Task: estimate the DFT (r2SCAN) result for Ti self-diffusion along the (10-12)[1-210] symmetric tilt grain boundary in hcp Ti (remark: this method missed its lab check; the host has moments that may be an artifact; not relaxed in its magnetic state).
Answer: V_Ti migration barrier along [1-210] 0.49 eV and V_Ti migration barrier along [10-1-1] 0.66 eV